Computed values

Compound; System; Method; Remark; Electric quadrupole coupling constant C_Q of the O-17 nucleus [MHz]; Asymmetry parameter η of the electric field gradient tensor
amorphous-phase InGaZnO₄; O atom (bonded to 1 In and 2 Ga at 1.89 to 2.28 Å), defect-free, quenched sample 5; DFT (r2SCAN); "such values missed their lab check; a learned potential made the glass"; 3.62; 0.38